Simulation summary

NiSi (P6₃/mmc, no. 194) / MS2 / density of electronic states g(E) within roughly 0.2 eV on either side of the Fermi level: 0.409 states/eV per atom / mean Fermi velocity ⟨vF⟩: 7.615 10⁵ m/s
BaAu2Ga2 (I4/mmm), +1.5% uniaxial strain along [001] / r2SCAN / density of electronic states g(E) within roughly 0.2 eV on either side of the Fermi level: 0.530 states/eV per atom / energy relative to the unstrained structure: 0.691 meV per atom / uniaxial normal stress (compression negative): 0.586 GPa
SrTaN2 (R-3m) / PBEsol+SOC / density of electronic states g(E) within roughly 0.2 eV on either side of the Fermi level: 0.363 states/eV per atom / mean Fermi velocity ⟨vF⟩: 5.517 10⁵ m/s
RhIr₃Fe₂Ta₂ (Fmmm, no. 69) / AM05 / density of electronic states g(E) within roughly 0.2 eV on either side of the Fermi level: 0.878 states/eV per atom / spin polarization near the Fermi level: -17.27 % / maximum local spin moment: 1.811 μ_B